First-principles data

Compound; Space group; Case; Method; Calculated energy gap [eV]
AlGaN2; Pmmn; +1.5% shear deformation between [010] and [001]; r²SCAN; 2.79